Within PBE, a monoclinic Cu2GeSe3(0 1 0) slab (Cc) (film thickness 17.9 Å) is found to have a specific surface energy of 0.3 J/m2. The (10-10) surface of delafossite CuInO2 (R-3m) (5.8 Å film) was studied in SevenNet-0 (machine-learned potential), where its specific surface energy equals 1.1 J/m2. a trigonal MgCdSTe(11-20) slab (P3m1) (film thickness 4.3 Å) was studied in PBEsol, where its specific surface energy equals 0.3 J/m2. an orthorhombic TiVGe2(1 0 0) slab (Imm2) (film thickness 6.4 Å) was studied in PBE (remark: doubtful: it includes the strain energy of another functional's geometry), where its specific surface energy equals 1.6 J/m2. Within MACE-MPA-0 (machine-learned potential), an orthorhombic Ti3Co2NiSi3(1 1 0) slab (Amm2) (film thickness 5.2 Å) is found to have a specific surface energy of 2.5 J/m2. Within r2SCAN, a rhombohedral Zr3C2(0001) slab (R-3c) (film thickness 8.0 Å) is found to have a specific surface energy of 1.2 J/m2. a tetragonal NaZn2Ga2(1 0 0) slab (I4/mmm) (film thickness 5.9 Å) was studied in PBEsol (remark: doubtful: it includes the strain energy of another functional's geometry), where its specific surface energy equals 0.9 J/m2. a monoclinic InGaAlSb3(0 1 0) slab (Cm) (film thickness 6.6 Å) was studied in PBE+D3 (remark: doubtful: it includes the strain energy of another functional's geometry), where its specific surface energy equals 0.6 J/m2. Within PET-OMat-S (machine-learned potential), the (100) surface of Ga2Al3P2As3 (Imm2) (8.0 Å film) is found to have a specific surface energy of 0.7 J/m2. Within WC, a trigonal TaVC(11-20) slab (P3m1) (film thickness 4.5 Å) (remark: doubtful: it includes the strain energy of another functional's geometry) is found to have a specific surface energy of 3.7 J/m2. Within PBE, a trigonal Cd2Be2S3Te(11-20) slab (P3m1) (film thickness 3.9 Å) is found to have a specific surface energy of -0.1 J/m2. Within LDA, a monoclinic Ge2Sb2Te5(0 1 0) slab (Cm) (film thickness 9.0 Å) (remark: doubtful: it includes the strain energy of another functional's geometry) is found to have a specific surface energy of 0.3 J/m2. Within MACE-MPA-0 (machine-learned potential), an ilmenite NiTiO3(0001) slab (film thickness 18.1 Å) is found to have a specific surface energy of 1.9 J/m2. The (11-20) surface of wurtzite AlP (P63mc) (3.9 Å film) was studied in LDA (remark: doubtful: it includes the strain energy of another functional's geometry), where its specific surface energy equals 0.9 J/m2. a cubic PtAg3(1 1 1) slab (Pm-3m) (film thickness 9.3 Å) was studied in PBEsol, where its specific surface energy equals 1.2 J/m2. a rhombohedral ordered Ta0.5Nb0.5C(11-20) slab (R-3m) (film thickness 4.7 Å) was studied in PBEsol, where its specific surface energy equals 3.6 J/m2. a rhombohedral NaCrSe2(11-20) slab (R-3m) (film thickness 3.7 Å) was studied in PBEsol, where its specific surface energy equals 0.5 J/m2. a wurtzite CdS(11-20) slab (film thickness 8.3 Å) was studied in LAK (remark: doubtful: it includes the strain energy of another functional's geometry), where its specific surface energy equals 0.5 J/m2. a cubic Mg(3 1 1) slab (Fm-3m) (film thickness 6.8 Å) was studied in r2SCAN+D4, where its specific surface energy equals 0.8 J/m2. Experiment gives Mg (P63/mmc) a mean surface energy of 0.79 J/m². Within WC, a B1 PbSe(0 0 1) slab (film thickness 12.2 Å) (remark: doubtful: it includes the strain energy of another functional's geometry) is found to have a specific surface energy of 0.2 J/m2. Within PBEsol, an orthorhombic TiNbO4(0 1 0) slab (Cmmm) (film thickness 3.4 Å) (remark: doubtful: it includes the strain energy of another functional's geometry) is found to have a specific surface energy of 1.1 J/m2. a B2 ZrOs(1 1 0) slab (film thickness 11.6 Å) was studied in r2SCAN, where its specific surface energy equals 2.6 J/m2. Within MACE-MPA-0 (machine-learned potential), a Cu(3 1 1) slab (film thickness 10.7 Å) is found to have a specific surface energy of 1.5 J/m2. Experimentally, Cu (Fm-3m) has a mean surface energy of 1.65 J/m² (solid-vapor). a rhombohedral RbO3Br(11-20) slab (R3m) (film thickness 12.3 Å) was studied in r2SCAN, where its specific surface energy equals 0.2 J/m2.